The band of the O-H stretch of hydrogen-bonded OH bonded to Si (the lower in wavenumber of 2 such; one mode per cell) on amorphous SiO2 surface with 4.1 OH groups per nm² (supercell cross-section 1.5 nm²) was studied in rev-vdW-DF2 (remark: such values missed their lab check in r2SCAN+rVV10; one small patch, and a learned potential made the glass), where its harmonic frequency equals 3288 1/cm.
A C-on-O substitution adjacent to a C-on-O substitution (CO–CO) in sapphire (alumina) (charge -2, C1 symmetry, local vibrational mode: the 2nd highest of 2 found about its light atoms, shared by the defect's C and C) was studied in PBEsol at r²SCAN's lattice (remark: its lab check passed, but had no case like this), where its harmonic vibrational frequency equals 949 1/cm.
The band of the bend of H bonded to two Si (the lower in wavenumber of 2 such; one mode per cell) at the reacting site after the step Cl* + H* → HCl(g) (with both atoms from the first of two neighbouring top atoms that aren't dimerised (SiH-Cl and SiH-H); each site atom also has an outer H) on Si(001)-(2×1):H surface (termination intact outside the sites involved) (supercell cross-section 2.4 nm²) was studied in PBEsol (remark: the product may have lower forms), where its harmonic frequency equals 534 1/cm.
Within r2SCAN, a C-on-O substitution (CO) in m-hafnium oxide (charge +3, at a 3-fold site of O, C1 symmetry, local vibrational mode: the highest of 2) (remark: its lab check passed, but had no case like this) is found to have a harmonic vibrational frequency of 1031 1/cm, a harmonic vibrational wavenumber after ¹²C → ¹³C isotopic substitution of the defect's C of 1006 1/cm and an ω_harm (¹⁶O→¹⁸O, one O at 1.39 Å from defect C) of 1014 1/cm.